DFT results

oxygen vacancy with 2 incorporated chlorine atoms near the interface of amorphous SiO<sub>2</sub> on amorphous InGaZnO<sub>4</sub>, 1.3 Å into the a-InGaZnO<sub>4</sub> from interface 1 / HSE (remark: one site in one model; shallow levels aren't counted; includes a wider rearrangement of the stack; its depth differs with its charge) / stable charge state at the a-InGaZnO<sub>4</sub> VBM: 2 e / equilibrium charge state at E<sub>F</sub> = E<sub>C</sub> in a-InGaZnO<sub>4</sub>: 0.00 e
defect complex of N_O and F near the interface of amorphous Al<sub>2</sub>O<sub>3</sub> on amorphous InGaZnO<sub>4</sub>, 2.5 Å into the a-InGaZnO<sub>4</sub> from interface 1 / TASK (remark: one site in one model; shallow levels aren't counted; includes a wider rearrangement of the stack; a more oxidized form may be more stable) / stable charge state at the a-InGaZnO<sub>4</sub> VBM: 4 e